DFT results

Q: What does HSE give for Sc4SnS3 (Cmmm)?
A: The volume is 19.4 Å³/atom.

Q: What does WC give for a V(In)^{0} center (site 1 of 3) in In3Sc2Y2N7 (R3m, no. 160) (42-atom supercell) (remark: doubtful: the moment doesn't fit the electron count, so bands are partly filled on this k-mesh)?
A: The net spin moment of the cell is 1.746 μB and the largest spin moment on one atom is 0.267 μB.

Task: estimate the GGA-PBEsol result for Se substituting for Sb in NaBeSb (P63/mmc) (1 in 8).
Answer: substitution energy -0.35 eV

Task: estimate the AM05 result for a (100)-oriented Zn5Cu4 surface (I4/mmm, no. 139) (d_slab = 7.9 Å).
Answer: work function 3.59 eV

Task: estimate the r²SCAN result for VTi2Si2Ge (Cmmm, no. 65).
Answer: volume 14.3 Å³/atom

Q: What does PET-OMat-S (machine-learned potential) give for a Br(S) center in WC-type hafnium monosulfide (1 out of 18)?
A: The substitution energy is 2.80 eV.

Task: estimate the HSE result for a neutral Cu-on-Pd antisite (next to 2 Cu, 8 Pd and 2 Zn) in Pd6CuZn2 (Fmmm) (27-atom cell, from the pure elements) (remark: doubtful: it includes the strain energy of another functional's geometry).
Answer: formation energy 0.07 eV

Task: estimate the HSE result for a neutral Hg vacancy (site 2 of 2) in MgCdHgS3 (Cm) (24-atom cell).
Answer: calculated widest gap near the Fermi level 1.295 eV, calculated gap between filled and empty levels 0.000 eV, net spin moment of the cell 2 μB and largest spin moment on one atom 0.451 μB

Task: estimate the r2SCAN+D3(BJ) result for a (010)-oriented La5NS4 surface (R-3m, no. 166) (d_slab = 7.9 Å).
Answer: density of states within about 0.2 eV of the Fermi level 0.629 states/eV per atom

Task: estimate the r²SCAN result for Sc4PS4 (I4/m, no. 87).
Answer: lattice constant a 8.273 Å, lattice constant c 5.224 Å, density 3.149 g/cm³, mean distance to the nearest neighbour 2.555 Å and shortest distance between two atoms 2.534 Å

Task: estimate the PET-OMat-S (machine-learned potential) result for CoIrCaSi2 (I-4m2, no. 119).
Answer: bulk modulus 127 GPa

Task: estimate the evGW0@r2SCAN result for MgCa2O3 (Immm, no. 71).
Answer: calculated smallest direct gap 6.502 eV

Task: estimate the GGA-PBEsol result for a Ga(Mg) center (site 1 of 2) in ordered Mg0.5Cd0.5Te (R3m, no. 160) (1 out of 8).
Answer: substitution energy 1.87 eV

Q: What does r²SCAN give for NiRuY2 (P4/mmm, no. 123)?
A: The lattice constant a is 3.400 Å and the lattice constant c is 6.696 Å.

Task: estimate the GGA-PBEsol result for an Al(Si) center in PdLaSi (P6_3/mmc, no. 194) (1 out of 8).
Answer: density of states within about 0.4 eV of the Fermi level 0.803 states/eV per atom

Task: estimate the r2SCAN+SOC result for HgCu2SiS2Te2 (C2, no. 5).
Answer: calculated widest gap near the Fermi level 0.349 eV and calculated gap between filled and empty levels 0.349 eV